{"compound": "a-GaZnO (Ga:Zn = 1:1)", "system": "Zn atom (neighbours O at 1.91, 2.00, 2.06 and 2.09 Å; nearest metal Zn at 2.66 Å; 4.35 Å from the defect) at an O vacancy (charge +1; the missing O was bonded to 2 Ga and 2 Zn; nearest metals Ga at 1.7 Å, Zn at 2.0 Å, Ga at 2.5 Å, Zn at 2.7 Å and Zn at 2.9 Å)", "method": "r2SCAN meta-GGA", "remark": "a learned potential made the glass; this form is never the stable one in HSE06", "local s spin magnetization inside the PAW sphere [electrons]": 0.002, "spin-up minus spin-down p occupancy of the atom's PAW sphere [electrons]": 0.001, "d-projected spin population within the atomic PAW sphere [electrons]": 0.000}
{"compound": "amorphous InGaZnO4 quenched at 3 K/ps", "system": "O atom (neighbours Ga at 1.83 Å (which has 4 O), Ga at 1.87 Å (3 O), In at 2.19 Å (5 O); 3.03 Å from the defect) at an O vacancy (charge +1; the missing O was bonded to 1 In, 1 Ga and 1 Zn; nearest metals Ga at 1.9 Å, In at 2.1 Å, Zn at 2.2 Å, Ga at 3.6 Å and Ga at 3.7 Å)", "method": "r2SCAN meta-GGA", "remark": "a learned potential made the glass; this form is never the stable one in HSE06", "local s spin magnetization inside the PAW sphere [electrons]": 0.006, "spin-up minus spin-down p occupancy of the atom's PAW sphere [electrons]": 0.047}
{"compound": "amorphous In-Ga-Zn oxide (In:Ga:Zn = 2:1:1)", "system": "In atom (neighbours O at 2.08, 2.13, 2.16, 2.19 and 2.19 Å; nearest metal Zn at 3.12 Å; 4.81 Å from the defect) at an O vacancy (charge +1; the missing O was bonded to 1 In and 2 Ga; nearest metals Ga at 1.8 Å, In at 2.0 Å, Ga at 2.2 Å, Zn at 3.4 Å and In at 3.6 Å)", "method": "LAK on r2SCAN geometries", "remark": "a learned potential made the glass; this form is never the stable one in HSE06", "local s spin magnetization inside the PAW sphere [electrons]": 0.004, "spin-up minus spin-down p occupancy of the atom's PAW sphere [electrons]": 0.002, "d-projected spin population within the atomic PAW sphere [electrons]": 0.000}
{"compound": "a-GaZnO (Ga:Zn = 5:1)", "system": "Ga atom (neighbours O at 1.88, 1.88 and 1.89 Å; nearest metal Ga at 2.80 Å; 2.16 Å from the defect) with the most spin in its sphere at an O vacancy holding one H (charge 0; as H on metal; the missing O was bonded to 3 Ga; nearest metals Ga at 1.7 Å, Ga at 2.2 Å, Ga at 2.4 Å, Ga at 3.1 Å and Zn at 3.5 Å)", "method": "LAK on r2SCAN geometries", "remark": "a learned potential made the glass; this form is never the stable one in HSE06", "local s spin magnetization inside the PAW sphere [electrons]": 0.198, "spin-up minus spin-down p occupancy of the atom's PAW sphere [electrons]": 0.129, "d-projected spin population within the atomic PAW sphere [electrons]": 0.001}
{"compound": "a-InZnO (In:Zn = 2:1)", "system": "In atom (neighbours O at 2.11, 2.14 and 2.19 Å; H at 1.91 Å; nearest metal Zn at 3.06 Å; 1.91 Å from the defect) with the most spin in its sphere at an O vacancy holding one H (charge 0; as H on metal; the missing O was bonded to 3 In; nearest metals In at 2.0 Å, In at 2.0 Å, In at 2.7 Å, In at 3.4 Å and In at 3.5 Å)", "method": "LAK on r2SCAN geometries", "remark": "a learned potential made the glass; it may ionize in a larger cell; this form is never the stable one in HSE06", "local s spin magnetization inside the PAW sphere [electrons]": 0.088, "spin-up minus spin-down p occupancy of the atom's PAW sphere [electrons]": 0.094, "d-projected spin population within the atomic PAW sphere [electrons]": 0.000}
{"compound": "amorphous In-Ga-Zn oxide (In:Ga:Zn = 1:3:2)", "system": "Zn atom (neighbours O at 1.93, 2.03, 2.03 and 2.05 Å; nearest metal Ga at 2.73 Å; 4.69 Å from the defect) at an O vacancy (charge +1; the missing O was bonded to 1 In, 1 Ga and 2 Zn; nearest metals Ga at 1.6 Å, Zn at 1.8 Å, In at 2.6 Å, Zn at 2.8 Å and Ga at 3.4 Å)", "method": "HSE06 on r2SCAN geometries", "remark": "a learned potential made the glass; this form is never the stable one in HSE06", "local s spin magnetization inside the PAW sphere [electrons]": 0.003, "spin-up minus spin-down p occupancy of the atom's PAW sphere [electrons]": 0.003, "d-projected spin population within the atomic PAW sphere [electrons]": 0.002}
{"compound": "a-InGaO (In:Ga = 1:5)", "system": "O atom (neighbours Ga at 1.86 Å (which has 3 O), In at 2.10 Å (6 O), In at 2.18 Å (5 O); 3.17 Å from the defect) at an O vacancy holding one H (charge 0; as H on metal; the missing O was bonded to 1 In and 2 Ga; nearest metals Ga at 1.8 Å, Ga at 2.0 Å, In at 2.1 Å, Ga at 3.6 Å and Ga at 3.6 Å)", "method": "LAK on r2SCAN geometries", "remark": "a learned potential made the glass; it may ionize in a larger cell; this form is never the stable one in HSE06", "local s spin magnetization inside the PAW sphere [electrons]": 0.008, "spin-up minus spin-down p occupancy of the atom's PAW sphere [electrons]": 0.076}
{"compound": "amorphous In-Ga-Zn oxide (In:Ga:Zn = 3:1:1)", "system": "In atom (neighbours O at 2.07, 2.12 and 2.15 Å; nearest metal Ga at 3.15 Å; 1.52 Å from the defect) with the most spin in its sphere at an O vacancy (charge +1; the missing O was bonded to 2 In and 1 Zn; nearest metals In at 1.5 Å, In at 2.5 Å, Zn at 2.7 Å, Ga at 3.2 Å and In at 3.5 Å)", "method": "r2SCAN meta-GGA", "remark": "a learned potential made the glass; this form is never the stable one in HSE06", "local s spin magnetization inside the PAW sphere [electrons]": 0.200, "spin-up minus spin-down p occupancy of the atom's PAW sphere [electrons]": 0.105, "d-projected spin population within the atomic PAW sphere [electrons]": -0.007}
{"compound": "amorphous form of Ga2O3", "system": "O atom (neighbours Ga at 1.84 Å (which has 4 O), Ga at 1.85 Å (4 O), Ga at 2.09 Å (4 O); 2.84 Å from the defect) at an O vacancy holding one H (charge 0; as H on metal; the missing O was bonded to 3 Ga; nearest metals Ga at 1.8 Å, Ga at 1.8 Å, Ga at 2.5 Å, Ga at 3.1 Å and Ga at 3.4 Å)", "method": "LAK on r2SCAN geometries", "remark": "a learned potential made the glass; this form is never the stable one in HSE06", "local s spin magnetization inside the PAW sphere [electrons]": 0.010, "spin-up minus spin-down p occupancy of the atom's PAW sphere [electrons]": 0.054}
{"compound": "a-InGaO (In:Ga = 1:2)", "system": "Ga atom (neighbours O at 1.83, 1.89 and 1.95 Å; nearest metal Ga at 2.91 Å; 1.92 Å from the defect) with the most spin in its sphere at an O vacancy holding one H (charge 0; as H on metal; the missing O was bonded to 2 Ga; nearest metals Ga at 1.6 Å, Ga at 1.9 Å, Ga at 2.6 Å, In at 3.2 Å and Ga at 3.5 Å)", "method": "HSE06 on r2SCAN geometries", "remark": "a learned potential made the glass; it may ionize in a larger cell; this form is never the stable one in HSE06", "local s spin magnetization inside the PAW sphere [electrons]": 0.195, "spin-up minus spin-down p occupancy of the atom's PAW sphere [electrons]": 0.138, "d-projected spin population within the atomic PAW sphere [electrons]": 0.004}
{"compound": "amorphous phase of In-Ga-Zn-O with 1:1:4 cation stoichiometry", "system": "O atom (neighbours Ga at 1.82 Å (which has 3 O), In at 2.07 Å (5 O), Zn at 2.11 Å (4 O); 4.0 Å from the defect) at an O vacancy holding one H (charge 0; as H on metal; the missing O was bonded to 2 Ga and 2 Zn; nearest metals Zn at 1.4 Å, Ga at 1.9 Å, Ga at 2.3 Å, Zn at 2.6 Å and Zn at 3.0 Å)", "method": "HSE06 on r2SCAN geometries", "remark": "a learned potential made the glass; this form is never the stable one in HSE06", "local s spin magnetization inside the PAW sphere [electrons]": 0.005, "spin-up minus spin-down p occupancy of the atom's PAW sphere [electrons]": 0.114}
{"compound": "a-GaZnO (Ga:Zn = 2:1)", "system": "Zn atom (neighbours O at 1.92, 1.92 and 2.00 Å; nearest metal Ga at 2.62 Å; 4.79 Å from the defect) at an O vacancy holding one H (charge 0; as H on metal; the missing O was bonded to 2 Ga and 1 Zn; nearest metals Zn at 1.8 Å, Ga at 1.8 Å, Ga at 2.4 Å, Ga at 3.0 Å and Ga at 3.3 Å)", "method": "HSE06 on r2SCAN geometries", "remark": "a learned potential made the glass; this form is never the stable one in HSE06", "local s spin magnetization inside the PAW sphere [electrons]": 0.031, "spin-up minus spin-down p occupancy of the atom's PAW sphere [electrons]": 0.043, "d-projected spin population within the atomic PAW sphere [electrons]": 0.022}
{"compound": "amorphous phase of In-Ga-Zn-O with 2:1:2 cation stoichiometry", "system": "H atom (neighbours In at 1.91 Å (which has 4 O), In at 1.93 Å (5 O); nearest O at 2.64 and 2.80 Å) at an O vacancy holding one H (charge 0; as H on metal; the missing O was bonded to 3 In and 1 Ga; nearest metals Ga at 1.8 Å, In at 2.4 Å, In at 2.5 Å, In at 2.6 Å and Ga at 3.4 Å)", "method": "r2SCAN meta-GGA", "remark": "a learned potential made the glass; it may ionize in a larger cell; this form is never the stable one in HSE06", "local s spin magnetization inside the PAW sphere [electrons]": 0.024}
{"compound": "a-InGaO (In:Ga = 2:1)", "system": "In atom (neighbours O at 2.11, 2.13, 2.15, 2.17 and 2.26 Å; nearest metal In at 3.16 Å; 4.7 Å from the defect) at an O vacancy (charge +1; the missing O was bonded to 3 In and 1 Ga; nearest metals In at 1.9 Å, In at 2.1 Å, Ga at 2.2 Å, In at 2.7 Å and Ga at 3.3 Å)", "method": "r2SCAN meta-GGA", "remark": "a learned potential made the glass; this form is never the stable one in HSE06", "local s spin magnetization inside the PAW sphere [electrons]": 0.002, "spin-up minus spin-down p occupancy of the atom's PAW sphere [electrons]": 0.001, "d-projected spin population within the atomic PAW sphere [electrons]": 0.000}
{"compound": "amorphous In-Ga-Zn oxide (In:Ga:Zn = 4:2:3)", "system": "In atom (neighbours O at 2.06, 2.10, 2.11, 2.13 and 2.20 Å; nearest metal In at 3.13 Å; 5.08 Å from the defect) at an O vacancy (charge +1; the missing O was bonded to 1 In, 1 Ga and 1 Zn; nearest metals Ga at 1.9 Å, Zn at 2.3 Å, In at 2.6 Å, Zn at 3.0 Å and In at 3.5 Å)", "method": "r2SCAN meta-GGA", "remark": "a learned potential made the glass; it may ionize in a larger cell; this form is never the stable one in HSE06", "local s spin magnetization inside the PAW sphere [electrons]": 0.002, "spin-up minus spin-down p occupancy of the atom's PAW sphere [electrons]": 0.001, "d-projected spin population within the atomic PAW sphere [electrons]": 0.000}
{"compound": "a-GaZnO (Ga:Zn = 1:5)", "system": "Zn atom (neighbours O at 1.93, 1.98, 2.02 and 2.07 Å; nearest metal Zn at 2.77 Å; 5.26 Å from the defect) at an O vacancy (charge +1; the missing O was bonded to 4 Zn; nearest metals Zn at 1.7 Å, Zn at 1.9 Å, Zn at 2.1 Å, Zn at 2.5 Å and Zn at 3.4 Å)", "method": "HSE06 on r2SCAN geometries", "remark": "a learned potential made the glass; this form is never the stable one in HSE06", "local s spin magnetization inside the PAW sphere [electrons]": 0.001, "spin-up minus spin-down p occupancy of the atom's PAW sphere [electrons]": 0.002, "d-projected spin population within the atomic PAW sphere [electrons]": 0.001}
{"compound": "amorphous phase of In-Ga-Zn-O with 2:1:3 cation stoichiometry", "system": "In atom (neighbours O at 2.10, 2.13, 2.19, 2.20, 2.27 and 2.37 Å; nearest metal In at 3.06 Å; 5.25 Å from the defect) at an O vacancy (charge +1; the missing O was bonded to 2 In and 1 Zn; nearest metals In at 2.1 Å, In at 2.3 Å, Zn at 2.3 Å, In at 3.0 Å and In at 3.2 Å)", "method": "LAK on r2SCAN geometries", "remark": "a learned potential made the glass; this form is never the stable one in HSE06", "local s spin magnetization inside the PAW sphere [electrons]": 0.003, "spin-up minus spin-down p occupancy of the atom's PAW sphere [electrons]": 0.002, "d-projected spin population within the atomic PAW sphere [electrons]": 0.001}
{"compound": "amorphous In-Ga-Zn oxide (In:Ga:Zn = 1:2:1)", "system": "In atom (neighbours O at 2.09, 2.18, 2.20, 2.22 and 2.23 Å; nearest metal Ga at 3.26 Å; 2.3 Å from the defect) at an O vacancy (charge +1; the missing O was bonded to 2 In and 1 Ga; nearest metals Ga at 1.9 Å, In at 2.2 Å, In at 2.3 Å, Zn at 2.9 Å and In at 3.7 Å)", "method": "r2SCAN meta-GGA", "remark": "a learned potential made the glass; this form is never the stable one in HSE06", "local s spin magnetization inside the PAW sphere [electrons]": 0.006, "spin-up minus spin-down p occupancy of the atom's PAW sphere [electrons]": 0.006, "d-projected spin population within the atomic PAW sphere [electrons]": 0.004}
{"compound": "a-InZnO (In:Zn = 1:1)", "system": "O atom (neighbours Zn at 1.99 Å (which has 4 O), Zn at 2.07 Å (4 O), In at 2.18 Å (6 O), In at 2.26 Å (4 O); 2.71 Å from the defect) at an O vacancy (charge +1; the missing O was bonded to 2 In and 1 Zn; nearest metals In at 2.0 Å, Zn at 2.1 Å, In at 2.2 Å, In at 3.1 Å and In at 3.3 Å)", "method": "r2SCAN meta-GGA", "remark": "a learned potential made the glass; it may ionize in a larger cell; this form is never the stable one in HSE06", "local s spin magnetization inside the PAW sphere [electrons]": 0.005, "spin-up minus spin-down p occupancy of the atom's PAW sphere [electrons]": 0.058}
{"compound": "amorphous In-Ga-Zn oxide (In:Ga:Zn = 1:4:1)", "system": "H atom (neighbours Ga at 1.57 Å (which has 4 O); nearest O at 2.47 and 2.63 Å) at an O vacancy holding one H (charge 0; as H on metal; the missing O was bonded to 2 Ga; nearest metals Ga at 1.8 Å, Ga at 2.5 Å, Zn at 2.7 Å, Ga at 2.8 Å and Zn at 3.0 Å)", "method": "r2SCAN meta-GGA", "remark": "a learned potential made the glass; this form is never the stable one in HSE06", "local s spin magnetization inside the PAW sphere [electrons]": 0.002}
{"compound": "amorphous phase of In-Ga-Zn-O with 4:1:1 cation stoichiometry", "system": "In atom (neighbours O at 2.11, 2.15, 2.16, 2.17 and 2.20 Å; nearest metal Ga at 3.22 Å; 6.38 Å from the defect) at an O vacancy holding one H (charge 0; as H on metal; the missing O was bonded to 2 In, 1 Ga and 1 Zn; nearest metals Zn at 2.0 Å, In at 2.3 Å, In at 2.3 Å, Ga at 2.3 Å and Ga at 3.3 Å)", "method": "LAK on r2SCAN geometries", "remark": "a learned potential made the glass; it may ionize in a larger cell; this form is never the stable one in HSE06", "local s spin magnetization inside the PAW sphere [electrons]": 0.004, "spin-up minus spin-down p occupancy of the atom's PAW sphere [electrons]": 0.002, "d-projected spin population within the atomic PAW sphere [electrons]": 0.001}
{"compound": "amorphous phase of In-Ga-Zn-O with 3:1:2 cation stoichiometry", "system": "In atom (neighbours O at 2.05, 2.08, 2.14, 2.17 and 2.19 Å; nearest metal In at 3.36 Å; 5.17 Å from the defect) at an O vacancy (charge +1; the missing O was bonded to 1 In, 1 Ga and 2 Zn; nearest metals Ga at 1.8 Å, In at 2.0 Å, Zn at 2.6 Å, Zn at 2.8 Å and Zn at 2.9 Å)", "method": "HSE06 on r2SCAN geometries", "remark": "a learned potential made the glass; the structure isn't a minimum in HSE06; this form is never the stable one in HSE06", "local s spin magnetization inside the PAW sphere [electrons]": 0.002, "spin-up minus spin-down p occupancy of the atom's PAW sphere [electrons]": 0.002, "d-projected spin population within the atomic PAW sphere [electrons]": 0.001}
{"compound": "amorphous In-Ga-Zn oxide (In:Ga:Zn = 1:1:2)", "system": "O atom (neighbours Zn at 1.98 Å (which has 4 O), In at 2.13 Å (4 O), In at 2.26 Å (6 O), In at 2.34 Å (5 O); 2.13 Å from the defect) at an O vacancy holding one H (charge 0; as H on metal; the missing O was bonded to 1 In, 1 Ga and 2 Zn; nearest metals Zn at 1.9 Å, Ga at 2.0 Å, In at 2.1 Å, Zn at 2.3 Å and Zn at 3.4 Å)", "method": "HSE06 on r2SCAN geometries", "remark": "a learned potential made the glass; it may ionize in a larger cell; this form is never the stable one in HSE06", "local s spin magnetization inside the PAW sphere [electrons]": 0.008, "spin-up minus spin-down p occupancy of the atom's PAW sphere [electrons]": 0.062}
{"compound": "amorphous In-Ga-Zn oxide (In:Ga:Zn = 1:3:6)", "system": "O atom (neighbours Ga at 1.85 Å (which has 4 O), Ga at 1.86 Å (3 O), Zn at 1.89 Å (4 O); 3.05 Å from the defect) at an O vacancy holding one H (charge 0; as H on metal; the missing O was bonded to 2 Ga and 2 Zn; nearest metals Zn at 1.8 Å, Zn at 2.2 Å, Ga at 2.7 Å, Ga at 3.1 Å and Ga at 3.4 Å)", "method": "r2SCAN meta-GGA", "remark": "a learned potential made the glass; this form is never the stable one in HSE06", "local s spin magnetization inside the PAW sphere [electrons]": 0.009, "spin-up minus spin-down p occupancy of the atom's PAW sphere [electrons]": 0.059}
{"compound": "amorphous In-Zn oxide (In:Zn = 1:5)", "system": "Zn atom (neighbours O at 1.92, 1.99 and 1.99 Å; H at 1.78 Å; nearest metal Zn at 2.83 Å; 1.78 Å from the defect) at interstitial H (charge 0; as H on metal; nearest metals Zn at 1.6 Å, Zn at 1.8 Å, In at 2.7 Å, Zn at 2.9 Å and Zn at 2.9 Å)", "method": "r2SCAN meta-GGA", "remark": "a learned potential made the glass; the structure isn't a minimum in HSE06; this form is never the stable one in HSE06", "local s spin magnetization inside the PAW sphere [electrons]": -0.005, "spin-up minus spin-down p occupancy of the atom's PAW sphere [electrons]": 0.010, "d-projected spin population within the atomic PAW sphere [electrons]": 0.031}